Crystal; Case; Functional; Remark; Transition-state energy relative to the separated reactants [eV]; Activation barrier relative to the adsorbed state [eV]; ΔE_TS = E_TS(with inhibitor) − E_TS(without inhibitor), best site on each surface [eV]
amorphous SiO2 with 4.1 OH per nm²; "reaction O-H* + Mo(PhEt)2 → O-Mo(PhEt)(PhEt·H)* (Mo(PhEt)2 = bis(ethylbenzene)molybdenum) at a full inhibitor layer of bis(dimethylamino)dimethylsilane (bound by SiMe2(NMe2)2 + H* → SiC4H12N* + C2H7N; 2.1 per nm²), less one molecule per cell,, 1.45 nm² cell"; optB88-vdW//r²SCAN+rVV10; "not checked against measurements; a lower path may exist; a spectator ligand has slipped on or left its metal; an unconfirmed saddle; one patch of a glass that a learned potential made; the reference layer relaxed to a lower form; the slab has a lower form"; 1.18; 2.45; 1.68